We ran HSE06 (partly with r2SCAN force constants) + T-matrix and Boltzmann transport on Hf on Si's site in 4H-SiC (P63mc) (4H polytype, quasi-cubic (k) Si site, neutral, 1e20 defects/cm³) (remark: the same calculation in r2SCAN missed its lab check; from a small supercell, whose images affect the defect strongly) and found that its mean phonon-defect scattering rate at 2 THz (force-constant perturbation only) is 0.30 ns⁻¹, its mean phonon-defect scattering rate at 3 THz (force-constant perturbation only) is 1.7 ns⁻¹, its mean phonon-defect scattering rate at 4 THz (force-constant perturbation only) is 6.8 ns⁻¹, its mean phonon-defect scattering rate at 6 THz (force-constant perturbation only) is 97 ns⁻¹, its mean phonon-defect scattering rate at 8 THz (force-constant perturbation only) is 130 ns⁻¹ and its mean phonon-defect scattering rate at 12 THz (force-constant perturbation only) is 35 ns⁻¹.